Calculated properties

Crystal	Space group	Case	Theory	Remark	Result	experimental value
Ag2CdIn	Pmm2	-	r2SCAN	-	net magnetization 0.00 μB/atom	-
Hg8Cd3FeTe12	P1	-	r2SCAN+rVV10	-	maximum magnetic moment on an individual atom 3.34 μB; saturation magnetisation μ_0M_s 0.00 T; lowest energy among non-FM spin configurations, referenced to FM -13 meV per magnetic atom	-
HoAgTe2	P-42_1m	(102) surface plane	r2SCAN+rVV10	-	specific surface energy 0.60 J m-2	-
CoSbTe	P2/m	-	r2SCAN+rVV10	-	shear modulus 68 GPa; E 166 GPa	-
ScPt2In2	P-3m1	-	r2SCAN	-	formation energy from the elements -0.91 eV/atom	-
SiTe	Cmc2_1	-	r2SCAN	-	mean atomic volume 30.0 Å³/atom	-
wurtzite CdS	P63mc	-	DD-RSH-CAM with spin-orbit coupling	-	calculated band gap Eg 2.79 eV	band gap = 2.53 eV (298 K)
HoPtSn	P-62m	neutral holmium-site vacancy, holmium chemical potential at its upper limit	r2SCAN	-	E_f 3.66 eV	-
Li2NbOF5	Cm	-	r2SCAN+rVV10	-	theoretical density 3.82 g/cc; energy relative to competing phases -4 meV/atom; cohesive energy 5.18 eV/atom	Li2NbOF5 (Li2ZrF6 type, P-31m): density = 3.8 g/cm³ (powder)
SrAl2S4	Cccm	-	an estimate of Ce³⁺'s light (r2SCAN+U ΔSCF and a learned potential's force constants)	-	estimated Ce³⁺ Stokes shift 0.07 eV; estimated FWHM of each of the two Ce³⁺ emission bands at 300 K 101 meV	-
Ca5Ge3O11	P-1	Ga on Ge's site	r2SCAN, against HSE06's band edges	-	acceptor transition level relative to the valence band maximum 1.59 eV; deepest defect level measured from the nearest band edge 1.59 eV	-
Ta7Ru6B8	P6/m	(12-31) surface plane	r2SCAN+rVV10	-	work function Φ 4.71 eV	-
LaMgGa4	P6/mmm	-	r2SCAN	-	bulk elastic modulus 68 GPa	-
Lu2Sn2O7	Fd-3m	-	HSE06	-	calculated minimum direct band gap 4.47 eV	-
Bi12GeO20	I23	-	HSEsol	-	net magnetization 0.00 μB/atom	-
HfZrO4	P2_1/c	(11-1) surface plane	band alignment (HSE06, as a correction to r2SCAN)	-	ΔEc vs cubic SiC (HSE06) 1.34 eV; HSE06 valence band offset (hole barrier) from cubic SiC 1.85 eV; HSE06 limiting barrier height for carriers from cubic SiC at the most stable facet 1.34 eV	-
Ti5Te8	C2/m	-	r2SCAN	-	shear modulus 33 GPa; E 80 GPa	-
La3AlBr3	Pm-3m	-	r2SCAN+rVV10	-	bulk elastic modulus 45 GPa	-
PrVO4	I4_1/amd	-	r2SCAN	-	theoretical density 4.77 g/cc; energy relative to competing phases -257 meV/atom	density = 4820 kg/m³
Mg26CdSe27	Fm-3m	-	B3LYP	-	mean atomic volume 21.2 Å³/atom	-
Sr2IrNbO6	C2/m	-	r2SCAN	-	theoretical density 7.32 g/cc; energy relative to competing phases 4 meV/atom; cohesive energy 6.04 eV/atom	-
Ti2Si	I4/mcm	-	r2SCAN	-	calculated band gap Eg 0.00 eV	-
Sc2AlSi	Amm2	-	r2SCAN	-	shear modulus 59 GPa; E 145 GPa	-
NbB3	C2/c	-	r2SCAN+rVV10	-	particle elongation (Gibbs–Wulff construction) 1.04; flatness of the equilibrium crystal shape 1.57; percentage of total facet area from the dominant form in the equilibrium morphology 27 %; surface energy weighted by Wulff facet area fractions 2.33 J m-2; E_form (5 nm NP) -0.362 eV/atom; Wadell sphericity of the Wulff polyhedron 0.89	-
HfTi7O16	P1	-	r2SCANh	-	calculated minimum direct band gap 3.73 eV; calculated band gap including spin-orbit coupling 3.73 eV; theoretical density 4.88 g/cc; energy relative to competing phases 19 meV/atom	-
Zr5BN4	R-3m	-	r2SCAN	-	theoretical density 6.91 g/cc; energy relative to competing phases 73 meV/atom; cohesive energy 7.05 eV/atom; DOS(EF) 0.29 per eV per atom	-
Ag2CdSnTe4	I-42m	(001) surface plane	r2SCAN+rVV10	may be polar	specific surface energy 0.77 J m-2	-
TiCu2	Cmcm	(010) surface plane, slab: large	RPBE	-	RPBE-calculated hydrogen adsorption energy ΔE_H* -0.377 eV	-
Sr12Al14O33	P1	-	HSE06	-	calculated minimum direct band gap 4.03 eV; calculated band gap including spin-orbit coupling 4.03 eV	-
chalcopyrite LiGaTe2	-	neutral gallium-site vacancy, gallium chemical potential at its upper limit	r2SCAN+rVV10	-	E_f 3.19 eV	-
6H-perovskite Ba3BiRu2O9	-	-	r2SCAN	-	maximum magnetic moment on an individual atom 1.38 μB; saturation magnetisation μ_0M_s 0.00 T; lowest energy among non-FM spin configurations, referenced to FM -10 meV per magnetic atom	-
4H-SiC	-	-	the study of doping limits (r2SCAN, against HSE06's band edges)	-	depth of the n-type pinning level below the bottom of the conduction band -1.26 eV; p-type dopability limit above the valence band edge -0.67 eV; min(n-type doping limit below CBM, p-type doping limit above VBM) -1.26 eV	-